compound & space group & functional & average distance d_avg from Te to the 3 nearest atoms [angstrom] & average distance d_avg from Se to the 3 nearest atoms [angstrom] \\
\hline
Ta3Te2Se4 & Cm, #8 & r2SCAN+D3(BJ) & 2.815 & 2.599 \\